DFT results

1. I adatom on Si-terminated PtSi(011) (b < a < c setting): rev-vdW-DF2 d_min(I–Si), adsorbate I to surface Si 2.47 angstrom